DFT results

According to DD-PBE0 on HSE06 geometries, a pair made of an Al dopant on a Zr site and a N dopant on an O site (AlZr–NO) in ordered Hf0.5Zr0.5O2 (Pc) (polar orthorhombic phase, Hf and Zr in alternate (001) planes, charge -1, spin 1/2, on the O site with 1 Hf and 2 Zr at a mean 2.11 Å, about C1 symmetry, nucleus: Hf with 6 O at 2.02 to 2.32 Å and 1 N at 2.22 Å, 2.22 Å from the atom with the most spin) (remark: the isotropic part lacks core polarization) has an isotropic hyperfine coupling constant of ¹⁷⁷Hf of -20.1 MHz and a ¹⁷⁷Hf anisotropic hyperfine parameter b (A∥ = a + 2b) of 0.62 MHz. According to r²SCAN on HSE06 geometries, Sn on Hf's site next to Sr on Hf's site in monoclinic HfO2 (P21/c) (charge -1, spin 1/2, about C1 symmetry, nucleus: Hf with 7 O at 2.04 to 2.21 Å, 2.17 Å from the atom with the most spin) (remark: this charge is never the stable one; the isotropic part lacks core polarization) has an isotropic hyperfine coupling constant of ¹⁷⁷Hf of -9.89 MHz and a ¹⁷⁷Hf anisotropic hyperfine parameter b (A∥ = a + 2b) of -0.52 MHz.